- Ba2ZnIn4Al3 in No. 115: DFT (r2SCAN) calculated electronic band gap 0.00 eV
- Ba3SrBi6Se13 in P21/m: r2SCAN+rVV10 calculated electronic band gap 0.71 eV
- NaBiSn2Br8 in No. 10: hybrid DFT (HSE06) calculated electronic band gap 2.46 eV
- Rb3HTe2O8 in No. 12: hybrid DFT (HSE06) calculated electronic band gap 4.56 eV